{"formula": "Cr at the Σ5 (210)[001] symmetric tilt grain boundary in bcc Mo", "case": "substituting for Mo 1.1 Å from the boundary plane, one solute atom per 0.89 nm²", "xc": "DFT-r2SCAN", "remark": "this method missed its lab check", "impurity segregation energy with respect to the substitutional position in bulk Mo (negative = attractive) [eV]": -0.26}